crystal, symmetry, functional, result
V6RuGa, Pm-3, r2SCAN meta-GGA, mean Bader charge (V) 0.53 e; mean Bader charge (Ru) -2.02 e; mean Bader charge (Ga) -1.15 e
HfCoGe, "Pnma, no. 62", r2SCAN meta-GGA, mean Bader charge (Hf) 1.60 e; mean Bader charge (Co) -0.56 e; mean Bader charge (Ge) -1.03 e
MnSn2S4, Cmmm, r2SCAN meta-GGA, mean Bader charge (Mn) 1.30 e; mean Bader charge (Sn) 1.32 e; mean Bader charge (S) -0.99 e
TiPd8Al2, C2/m, r2SCAN meta-GGA, mean Bader charge (Ti) 1.58 e; mean Bader charge (Pd) -0.68 e; mean Bader charge (Al) 1.92 e
HoP5, "P21/m, no. 11", r2SCAN meta-GGA, mean Bader charge (Ho) 1.82 e; mean Bader charge (P) -0.36 e
Rb3ScSi2O7, "P63/mmc, no. 194", r2SCAN meta-GGA, mean Bader charge (Rb) 0.84 e; mean Bader charge (Sc) 2.19 e; mean Bader charge (Si) 3.30 e; mean Bader charge (O) -1.62 e
Ba2SbO2SI, P21/m, r2SCAN+rVV10, mean Bader charge (Ba) 1.56 e; mean Bader charge (Sb) 1.55 e; mean Bader charge (O) -1.35 e; mean Bader charge (S) -1.20 e; mean Bader charge (I) -0.77 e
Y3Ni2Si4, "C2/m, no. 12", r2SCAN meta-GGA, mean Bader charge (Y) 1.62 e; mean Bader charge (Ni) -0.67 e; mean Bader charge (Si) -0.88 e
Fe8Co2Si, C2/m, r2SCAN meta-GGA, mean Bader charge (Fe) 0.08 e; mean Bader charge (Co) -0.17 e; mean Bader charge (Si) -0.26 e
CeCu2Ge2, "I4/mmm, no. 139", r2SCAN meta-GGA, mean Bader charge (Ce) 1.51 e; mean Bader charge (Cu) -0.15 e; mean Bader charge (Ge) -0.60 e
RbAgI2, "Cmcm, no. 63", r2SCAN+rVV10, mean Bader charge (Rb) 0.84 e; mean Bader charge (Ag) 0.32 e; mean Bader charge (I) -0.58 e
BaAg2GaSn, P4/nmm, r2SCAN meta-GGA, mean Bader charge (Ba) 1.29 e; mean Bader charge (Ag) -0.54 e; mean Bader charge (Ga) -0.04 e; mean Bader charge (Sn) -0.18 e
Pt5Ge2, "P4/mmm, no. 123", r2SCAN meta-GGA, mean Bader charge (Pt) -0.33 e; mean Bader charge (Ge) 0.82 e
V12CrSi3, Pmmm, r2SCAN meta-GGA, mean Bader charge (V) 0.44 e; mean Bader charge (Cr) -0.85 e; mean Bader charge (Si) -1.48 e
C24H32N2NiO10, "P-1, no. 2", r2SCAN+rVV10, mean Bader charge (N) -1.29 e; mean Bader charge (H) 0.24 e; mean Bader charge (Ni) 1.33 e; mean Bader charge (C) 0.26 e; mean Bader charge (O) -1.25 e
Ti6Fe5Ir, "Immm, no. 71", r2SCAN meta-GGA, mean Bader charge (Ti) 1.30 e; mean Bader charge (Fe) -1.13 e; mean Bader charge (Ir) -2.20 e
Cs2Ag2TiS4, "P42/mcm, no. 132", r2SCAN+rVV10, mean Bader charge (Cs) 0.81 e; mean Bader charge (Ag) 0.33 e; mean Bader charge (Ti) 1.74 e; mean Bader charge (S) -1.01 e
Sr4MgRu3O12, Im-3m, r2SCAN meta-GGA, mean Bader charge (Sr) 1.64 e; mean Bader charge (Mg) 1.76 e; mean Bader charge (Ru) 2.04 e; mean Bader charge (O) -1.20 e
Ca2Zn2Al, "Immm, no. 71", r2SCAN meta-GGA, mean Bader charge (Ca) 1.32 e; mean Bader charge (Zn) -1.17 e; mean Bader charge (Al) -0.30 e
VCoRhZn, "P4mm, no. 99", r2SCAN meta-GGA, mean Bader charge (V) 1.12 e; mean Bader charge (Co) -0.46 e; mean Bader charge (Rh) -0.86 e; mean Bader charge (Zn) 0.20 e
V4CrAl, "C2/m, no. 12", r2SCAN meta-GGA, mean Bader charge (V) 0.16 e; mean Bader charge (Cr) -0.58 e; mean Bader charge (Al) -0.04 e
Mg3Co3(AsO4)4, "P21/c, no. 14", r2SCAN+U, mean Bader charge (Mg) 1.78 e; mean Bader charge (Co) 1.42 e; mean Bader charge (As) 2.84 e; mean Bader charge (O) -1.31 e
Ba3Te4O11, "P-1, no. 2", r2SCAN meta-GGA, mean Bader charge (Ba) 1.66 e; mean Bader charge (Te) 2.27 e; mean Bader charge (O) -1.28 e
Sc2Ag4In3, "P-3m1, no. 164", r2SCAN meta-GGA, mean Bader charge (Sc) 1.51 e; mean Bader charge (Ag) -0.70 e; mean Bader charge (In) -0.08 e
Be2InO2(PO4), "C2/c, no. 15", r2SCAN meta-GGA, mean Bader charge (Be) 1.77 e; mean Bader charge (In) 2.01 e; mean Bader charge (P) 3.89 e; mean Bader charge (O) -1.57 e
RbK2PaS4, P2/m, r2SCAN+rVV10, mean Bader charge (Rb) 0.78 e; mean Bader charge (K) 0.82 e; mean Bader charge (Pa) 2.35 e; mean Bader charge (S) -1.19 e
SrRuCuGe2, "I-4m2, no. 119", r2SCAN meta-GGA, mean Bader charge (Sr) 1.39 e; mean Bader charge (Ru) -0.52 e; mean Bader charge (Cu) -0.07 e; mean Bader charge (Ge) -0.40 e
Ba2ZnGa3Ge4, "P-4m2, no. 115", r2SCAN meta-GGA, mean Bader charge (Ba) 1.27 e; mean Bader charge (Zn) 0.09 e; mean Bader charge (Ga) 0.03 e; mean Bader charge (Ge) -0.68 e
CsLiPbSe2, "C2/m, no. 12", r2SCAN+rVV10, mean Bader charge (Cs) 0.78 e; mean Bader charge (Li) 0.88 e; mean Bader charge (Pb) 0.77 e; mean Bader charge (Se) -1.21 e
Ni6ZnAl8, "R-3, no. 148", r2SCAN meta-GGA, mean Bader charge (Ni) -2.36 e; mean Bader charge (Zn) 0.13 e; mean Bader charge (Al) 1.75 e
Nb6RhGa, Pm-3, r2SCAN meta-GGA, mean Bader charge (Nb) 0.45 e; mean Bader charge (Rh) -1.73 e; mean Bader charge (Ga) -0.94 e
Ca6Pd5Ag, "Cmmm, no. 65", r2SCAN meta-GGA, mean Bader charge (Ca) 1.33 e; mean Bader charge (Pd) -1.40 e; mean Bader charge (Ag) -1.01 e